First-principles data

formula & symmetry & system & functional & remark & ²⁷Al Fermi contact coupling A$_{iso}$ [MHz] & axial hyperfine coupling constant b of ²⁷Al with A∥ = a + 2b [MHz] \\
\hline
wurtzite aluminium nitride & - & vacancy–H defect pair (V$_{Al}$–H$_{i}$), charge +1, spin 3/2, about Cs symmetry, nucleus: Al with 4 N at 1.87 to 1.89 Å, 1.89 Å from the atom with the most spin & DD-PBE0 on HSE06 geometries & a state with opposed spins is lower; the ground state is unsure; the isotropic part lacks core polarization & -9.50 & 0.38 \\
alpha-Al2O3 & R-3c & F on O's site next to interstitial H, charge -1, spin 1/2, about C1 symmetry, nucleus: Al with 1 F at 1.82 Å and 5 O at 1.91 to 2.06 Å, 2.66 Å from the atom with the most spin & PBEsol on HSE06 geometries & this charge is never the stable one; the isotropic part lacks core polarization & 424 & 13.3 \\